According to HISS, substitutional C on an O site near the amorphous HfO2/amorphous InGaZn4O7 interface (0.2 Å into the amorphous HfO2 from interface 1) (remark: one site in one model; includes a wider rearrangement of the stack; an unsure charge correction; its depth differs with its charge; the same calculation in HSE06 missed its lab check) has a transition level above valence band of amorphous InGaZn4O7 (+6/+4) of 2.76 eV.